When the gas-phase conversion of SiH2Cl2 to SiH3SiH2Cl via silylation by SiH4 with release of HCl is calculated with ωB97M-V//ωB97X-D3(BJ) (remark: not checked against measurements), the 298 K reaction enthalpy is 101.5 kJ/mol, the ΔG of reaction at 100 °C and 1 bar is 95.6 kJ/mol, the ΔG of reaction at 200 °C and 1 bar is 93.9 kJ/mol, the ΔG of reaction at 300 °C and 1 bar is 92.1 kJ/mol and the ΔG of reaction at 400 °C and 1 bar is 90.1 kJ/mol.

We ran PBE0-D3(BJ) on the gas-phase reaction Ge(OMe)4 + HF → GeF(OMe)3 + MeOH (remark: not checked against measurements) and found that its ΔH_298K for the reaction is -25.4 kJ/mol and its molar reaction entropy Δ_rS_m at 298 K and 1 bar is 25 J/(mol K).

We ran PBE0-D3(BJ) on the gas-phase reaction CH3NCHC(CH2)OH → CH2C(OH)CHN + CH3 and found that its ΔH_298K of reaction is 332.0 kJ/mol and its ΔrS at 298 K, 1 bar is 172 J/(mol K).

We ran PBE0-D3(BJ) on the gas-phase reaction Ti(NEtMe)4 → TiH(NEtMe)3 + MeN=CHMe (remark: not checked against measurements) and found that its ΔH_298K for the reaction is 178.4 kJ/mol and its molar reaction entropy Δ_rS_m at 298 K and 1 bar is 169 J/(mol K).